DFT results

crystal & functional & result \\
\hline
(20$\bar{2}$3) grain boundary in Ru with interstitial O at sites 1 and 3 and substitutional O at the loose site & LDA (VASP, on a learned potential's structure) & GB segregation energy E$_{seg}$ per defect -1.80 eV; grain boundary energy (GBE) -0.921 J/m2 \\
B hopping along Si⁰-Si²⁺-O at a Si(110)/SiO2 interface, model E (entry 21: Si-Si 2.37 Å, Si-O-Si 134°) with charge +1 & HSE06 (VASP, on a learned potential's structure) & energy change ΔE of the diffusion jump 0.688 eV; migration energy barrier 2.97 eV \\
Si hopping along Si⁰-Si²⁺-O at a rough Si(001)/SiO2 interface (entry 27: Si-Si 2.45 Å, Si-O-Si 142°) at -1.0% strain & PET-MAD (a learned potential) & formation energy E$_f$ relative to the atom in bulk crystalline Si 3.19 eV; energy change ΔE of the diffusion jump -0.757 eV \\
a Σ13(510) grain boundary in Cu with S in hole 1 & r2SCAN & GB segregation energy E$_{seg}$ per defect -0.731 eV; grain boundary expansion 0.733 angstrom; specific grain boundary resistance 0.4698 fΩ m² \\
oxygen adsorbed on Mo(110) & the mean of r2SCAN and BEEF-vdW & oxygen adsorption energy (θ = 1/4 ML) -4.27 eV; adsorption energy E$_{ads}$ of the O added between 1/4 and 1/2 ML -3.96 eV; differential adsorption energy of oxygen on going from 1/2 to 1 monolayer -3.42 eV; work-function change Δφ at 1/4 monolayer 0.05 eV; wavenumber of the perpendicular mode of adsorbed O at 1/4 ML 478 1/cm; energy of interchanging the first and second layers of the O-covered surface 0.00 eV/atom \\
O adsorbed on monolayer Co on Ru/Os(0001) under -4% strain & r2SCAN (our DFT code, four layers) & oxygen adsorption energy (θ = 1/4 ML) -3.11 eV; adsorption energy E$_{ads}$ of the O added between 1/4 and 1/2 ML -2.59 eV; work-function change Δφ at 1/4 monolayer 0.51 eV; wavenumber of the perpendicular mode of adsorbed O at 1/4 ML 415 1/cm \\
wide sample 4 of the Si/amorphous Ti$_{0.50}$Si$_{0.50}$ interface with Se in place of Si at site 2 of layer 1 (surrounded by 3 Ti and 3 Si) & PET-MAD (a learned potential, unrelaxed) & segregation energy with respect to a bulk site -1.16 eV \\
Σ19(116) grain boundary in Cu with C at interstitial site 1 and substitutional C at the loose site & PET-MAD (a learned potential, grain ang: 18, relaxed ang: 12) & GB segregation energy E$_{seg}$ per defect -1.17 eV; grain boundary energy (GBE) -0.166 J/m2; grain boundary expansion 0.584 angstrom \\
Al(SH) insertion into H$_3$Si-SiH$_3$ & MP2 (PySCF) & reaction energy ΔE -95.00 kJ mol⁻¹; S–T splitting of the inserting fragment 214.77 kJ mol⁻¹ \\
chemisorbed O on 1 ML Ru/Pd(111) & PET-MAD (a learned potential) & oxygen adsorption energy (θ = 1/4 ML) -4.16 eV; adsorption energy E$_{ads}$ of the O added between 1/4 and 1/2 ML -3.61 eV; differential adsorption energy of oxygen on going from 1/2 to 1 monolayer -2.71 eV; wavenumber of the perpendicular mode of adsorbed O at 1/4 ML 501 1/cm \\
oxygen adsorbed on Co(0001) & PET-MAD (a learned potential) & oxygen adsorption energy (θ = 1/4 ML) -4.10 eV; adsorption energy E$_{ads}$ of the O added between 1/4 and 1/2 ML -3.32 eV; differential adsorption energy of oxygen on going from 1/2 to 1 monolayer -1.97 eV; wavenumber of the perpendicular mode of adsorbed O at 1/4 ML 553 1/cm \\
O on Rh(111) exposed to 3.5 L O$_2$ at 300 K & BEEF-vdW (VASP) & differential adsorption energy of atomic oxygen at the coverage reached -1.69 eV; average O adsorption energy -1.74 eV \\
BF insertion into H$_3$Si-SiH$_3$ & MP2 (Psi4) & ΔE‡_ins 112.88 kJ mol⁻¹; reaction energy ΔE -145.78 kJ mol⁻¹; S–T splitting of the inserting fragment 320.09 kJ mol⁻¹ \\
B in a void of the film (site 3, with 3 Ti and 3 Si as neighbours) at a contact of amorphous Ti0.50Si0.50 on Si, sample 17 & PET-MAD (a learned potential, unrelaxed) & segregation energy with respect to a bulk site -0.842 eV \\
O/W_2ML/Mo(110) (+2% strain) & PET-MAD (a learned potential) & oxygen adsorption energy (θ = 1/4 ML) -4.89 eV; adsorption energy E$_{ads}$ of the O added between 1/4 and 1/2 ML -5.01 eV; differential adsorption energy of oxygen on going from 1/2 to 1 monolayer -4.42 eV; wavenumber of the perpendicular mode of adsorbed O at 1/4 ML 489 1/cm \\
As for Si in plane 1 (site 5, with 1 Ti and 4 Si as neighbours) at a contact of amorphous Ti0.50Si0.50 on Si, wide sample 6 & a tunnelling model on r2SCAN (VASP, relaxed) & log₁₀[ρ$_c$/(Ω cm²)] -9.21 \\